[r²SCAN+rVV10] CsLiThS3 in Cmcm: Bader partial charge averaged over Cs sites = 0.82 e, Bader partial charge averaged over Li sites = 0.87 e, Bader partial charge averaged over Th sites = 2.36 e, Bader partial charge averaged over S sites = -1.35 e
[DFT-r2SCAN] trigonal CuMgF6 (copper magnesium fluoride) in P312, No. 149: Bader partial charge averaged over Cu sites = 1.87 e, Bader partial charge averaged over Mg sites = 1.81 e, Bader partial charge averaged over F sites = -0.61 e